Crystal & Symmetry & Case & Method & Remark & Result \\
\hline
4H-SiC & - & carbon interstitial adjacent to fluorine in an interstitial position, most stable geometry for each charge state & DD-r2SCAN & not checked against measurements & lowest diagonal component of the elastic dipole tensor in its principal axes, for charge state -2 and a Fermi level at the valence band edge (positive if it swells the crystal) 21.6 eV; intermediate principal component of the defect elastic dipole in charge state -2, Fermi energy at the valence-band maximum, positive for a defect that expands the host 24.7 eV; largest principal elastic dipole component, q = -2, Fermi level referenced to and set at the VBM (positive sign for lattice dilation) 33.6 eV \\
ZnInGaO4 & R3m & Sr on Zn's site, ordered model, neutral, 1e20 defects/cm³ & PBEsol (partly with r2SCAN force constants) + T-matrix and Boltzmann transport & the same calculation in r2SCAN missed its lab check; the real, disordered material conducts heat much less well & lattice thermal conductivity perpendicular to the c axis at room temperature 17.3 W m⁻¹ K⁻¹; lattice thermal conductivity along the c axis at room temperature 11.4 W m⁻¹ K⁻¹ \\
amorphous In-Ga-Zn oxide (In:Ga:Zn = 1:4:1) & - & In atom (bonded to 5 O; 3.97 Å from the defect) at an O vacancy (charge +2; the missing O was bonded to 1 In and 2 Ga; nearest metals In at 1.8 Å, Ga at 2.2 Å, Ga at 2.5 Å, In at 3.2 Å and Ga at 3.5 Å) & LAK on r2SCAN geometries & such values missed their lab check, which had only other elements; a learned potential made the glass; includes a lasting rearrangement of the glass & ¹¹⁵In NMR quadrupolar coupling parameter C_Q 133 MHz \\
hydroxylated anatase TiO$_{2}$(001) with 4.7 μ1-OH per nm² & - & etch step *Ti + *OH + HCl(g) → *Ti-Cl + H2O(g) (HCl turning OH into H2O), cell area 1.28 nm² & RPBE//r2SCAN+rVV10 & not checked against measurements; a better way to the gas may need less & E$_{des}$ of the gaseous product 1.18 eV \\
restructured a-Si$_{3}$N$_{4}$ bearing F and NH, with 1.7 HF nm⁻² adsorbed & - & removal of one surface atom as NH3(g), cell area 1.16 nm² & rev-vdW-DF2//r2SCAN+rVV10 & not checked against measurements; a rebuilt layer, which a real surface needn't reach; an upper bound; one patch of a glass that a learned potential made & removal energy at the easiest site found, with any ligands taken from the surface 3.18 eV \\
amorphous Ga-Zn oxide (Ga:Zn = 1:2) & - & Ga atom (bonded to 4 O at 1.83 to 1.86 Å) (the 2nd highest in coupling of 3 such), defect-free, quenched sample 4 & LAK on r2SCAN geometries & such values missed their lab check; a learned potential made the glass & ⁷¹Ga quadrupolar coupling constant C_Q 16.3 MHz \\
Sn–O bond-breaking reaction between HF$_{2}$⁻ and Sn(OH)$_{3}$-OSi(OH)$_{3}$ (tin silicate in the cluster approximation) under aqueous conditions & - & 3 additional explicit water molecules, 1 M etchant, pathway in which the metal first binds the incoming group & ωB97M-V/SMD//B3LYP-D4 & this method missed its lab check; the change with temperature is unreliable; the metal has fewer neighbors than in many solids, so may react far more easily than its film; the metal may hold too few waters; ωB97M-V's barriers on metals are below measured ones; forms with a further bridge, which can be much lower, were left out & free energy of activation ΔG$_{act}$ (80 °C, max. rise from reactants or any prior minimum) 45.4 kJ/mol; log₁₀(k$_{TST}$/s⁻¹) per bond (80 °C, [etchant] = 1 M) 6.2 \\
surface-fluorinated monoclinic ZrO$_{2}$($\bar{1}$11) (F coverage: 18.0 atoms/nm²) & - & ligand transfer F* + AlCl2(CH3) → Cl* + AlFCl(CH3), which hands Cl to a top Zr atom (originally bonded to 5 F and 3 O), cell area 1.33 nm² & transition-state theory on HSE06-D3(BJ)//r2SCAN+rVV10 & r2SCAN+rVV10 missed its lab check on barriers; a higher saddle may lie on the way; the barrier may be largely the molecule's release from another site; the products lie above the transition state; the starting site has a lower form; the surface is metastable, as it has a lower form & log10 k (k in s⁻¹) at 150 °C, starting from the adsorbed state 5.5; log10 k (k in s⁻¹) at 250 °C, starting from the adsorbed state 6.8; log10 k (k in s⁻¹) at 350 °C, starting from the adsorbed state 7.7 \\
TiAlN2 & I41/amd & Ar trapped at a vacancy of Ti, Ar next to 6 N and 7 Ti and 5 Al, one Al atom moved from its own site to a site of Ti, including the vacancy's formation, Ar taken from Ar gas, removed Ti referred to the pure element & RPBE on rescaled r2SCAN geometries & not checked against measurements & solution energy E$_{sol}$ excluding zero-point energy 10.88 eV; zero-point-corrected dissolution energy (zero-point term from r²SCAN) 10.94 eV \\
cubic perovskite TiSrO$_{3}$ & - & erbium replacing strontium & HSE06 + a hydrogenic model with r2SCAN's band mass & the host's gap is unsure; this method missed its lab check; 4f levels left out & (+/0) CTL above the VBM 3.33 eV; (+/0) CTL below the CBM 0.00 eV \\
perovskite (SrTiO$_{3}$)_8 containing 4 Sr-site Ba and 4 Ti-site Zr & - & one special quasirandom structure, stress-free, space group P1, pseudo-cubic axes ordered a ≤ b ≤ c & PBEsol on r2SCAN+rVV10 geometries & not checked against measurements & average a-axis dynamical effective charge of oxygen -2.95 e; ⟨Z*$_{bb}$⟩ of O -2.93 e; ⟨Z*$_{cc}$⟩ of O -2.89 e \\
wurtzite GaN doped with 16.7% In on the cation sites & - & film orientation (0001), 0% biaxial strain, single quasi-random Ga$_{40}$In$_{8}$N$_{48}$ supercell, lowest unconstrained path located for switching 48 formula units & DFT-LDA & not checked against measurements & polarization reversal barrier 119.8 meV per formula unit \\
hydroxylated monoclinic HfO2(001), with 7.6 bridging OH per nm² & - & reacted ZrCp(NMe2)3 (turned into C11H24N3Zr (with H from the slab, on Hf and O)), coverage 0.95 per nm² & r2SCAN on r2SCAN+rVV10 geometries & other products may be lower & ΔVL on adsorption with respect to the adsorbate-free substrate -0.77 eV \\
BaF2 & Fm-3m & fluorite-type structure, in shear on (111) along [11-2], other stresses relaxed & r²SCAN & this method missed its lab check; in r2SCAN an instability sets in before the peak; the crystal gives way abruptly & ideal shear strength (first maximum of the true stress) 8.98 GPa \\
SiH$_{3}$SiHSiH$_{3}$* on Cl-precovered Ni-terminated δ-Ni$_{2}$Si(100) (cell axes ordered b < a < c, 5.7 Cl per nm²) & - & A = 1.05 nm² & optB88-vdW//rev-vdW-DF2 & the same calculation in rev-vdW-DF2 missed its lab check on clean surfaces & ΔE$_{form}$ (ref. SiH$_{4}$(g) and H$_{2}$(g)) -1.32 eV \\
selenium-doped SiGe (F-43m) with a dopant concentration of 7.3×10²⁰ atoms/cm³ (3.12% of the silicon replaced) & - & ordered alloy, periodic dopants (q = 0, site sym. -43m), undoped r2SCAN cell, w/o SOC & TASK on r2SCAN geometries & not checked against measurements; its carriers are neither clearly free nor bound; the conduction band edge is ill-defined & change in energy on doping of the lowest level arising from the conduction band edge splitting -0.351 eV; unfolding weight of the lowest-energy CBM sublevel 33 %; doping-induced shift of the second-lowest level of the split conduction band edge -0.025 eV; fraction of conduction-band-edge spectral weight in the second lowest of the split levels 32 %; doping-induced conduction band edge shift ΔE$_{c}$ for the third split level from the bottom 0.170 eV; weight of the third-lowest level split from the CBM 32 % \\
wurtzite AlN & P63mc & Ti on Al's site next to interstitial H, net spin 0 μB at charge 0 and 1 μB at charge -1 & r²SCAN & such barriers missed their lab check, and real ones can be far lower & E$_{b}$,n (classical, CC diagram, q = 0 before capture) 0.05 eV; Marcus barrier for electron capture in charge state 0 0.05 eV \\
LaSi$_{2}$ & I4$_{1}$/amd & atomic site-swapping disorder, LRO parameter 0.74, ordered = 1, random = 0 & r2SCAN on PBEsol geometries & from only two cells; the lattice partly rebuilt itself on relaxing; a cell changed shape, which a film might not allow; not fully relaxed & estimated relative weight of La states in the Fermi-level PDOS 60 %; estimated relative weight of Si states in the Fermi-level PDOS 40 % \\
NiSi$_{2}$ & Fm$\bar{3}$m & Na solute, element-rich limits at μ$_{i}$ = μ$_{i}$(pure element) or where a vacancy formation energy reaches zero, other compounds neglected & r²SCAN & not checked against measurements & equilibrium activation energy for diffusion by the interstitial mechanism, relative to its most stable site (Ni-rich limit) 5.09 eV; equilibrium activation energy for diffusion by the interstitial mechanism, relative to its most stable site (Si-rich limit) 4.92 eV \\
interstitial F at the coincidence interface of Si-terminated NiSi2(111) with O-terminated α-quartz SiO2(0001) & - & most stable site, solute coverage 1 atom per 0.88 nm², 7:4 coincidence cell, 19.1° rotation, SiO$_{2}$ strained 2.4% and 2.4% & r²SCAN & an idealized interface, with no sites tried inside the SiO2; the partner has distorted & d$_{min}$(F-Si) at the F solute 1.63 Å; q$_{Bader}$ of the F solute -0.90 e; site volume of the F solute from Voronoi tessellation 16.9 Å³ \\
W & Pm$\bar{3}$n & zinc hopping between interstitial positions & PBEsol on r2SCAN geometries & the same calculation in r2SCAN missed its lab check & E$_{saddle}$,max − E$_{sub}$ 6.01 eV \\
chlorinated α-Al2O3(0001), with 5.1 terminal Cl and 5.1 bridging OH per nm² & - & recoil ejection of AlCl from the surface, kick along the outward normal to the group fragment of 1 Al and 1 Cl as a whole, which has 3 Al-O bonds to the surface and whose Al lies 2.09 Å below the highest atom, 1.37 nm² cell at 0 K & r2SCAN molecular dynamics & not checked against measurements; a weaker kick already tears the group apart; it probably comes clear as an ion, and the cost of making it neutral is counted; the threshold for a recoil of one of its atoms alone could be quite different & recoil energy threshold 20.1 eV; recoil-threshold to frozen-atom-removal energy ratio 1.83 \\
amorphous In-Ga-Zn-O (In:Ga:Zn = 5:1:6) & - & Zn atom (with a share of the trapped electrons; neighbours O at 1.92, 2.04 and 2.36 Å; nearest metal Zn at 2.43 Å; 1.55 Å from the defect) at an O vacancy with one H 2.4 Å away (charge -1; as H on metal; the missing O was bonded to 1 In and 2 Zn; the metals nearest to the vacant site are Zn at 1.5 Å, Zn at 1.6 Å, In at 2.4 Å, Zn at 2.8 Å and Zn at 2.9 Å) & HSE06 on r2SCAN geometries & such values missed their lab check; a learned potential made the glass; it may ionize in a larger cell; metals trap two of the electrons, and in HSE06 such forms are almost never as stable as charge +1 & nuclear quadrupole coupling constant C_Q of ⁶⁷Zn 34.6 MHz; EFG asymmetry parameter η 0.70 \\
AlOs & Pm$\bar{3}$m & V_Al–I complex, I adjacent to 8 Os and 6 Al, including the cost of creating the vacancy, HI as I source with H$_{2}$ as by-product, elemental reservoir for the removed Al & PBEsol on rescaled r2SCAN geometries & not checked against measurements & solution energy E$_{sol}$ excluding zero-point energy 4.15 eV; zero-point-corrected dissolution energy (zero-point term from r²SCAN) 4.18 eV \\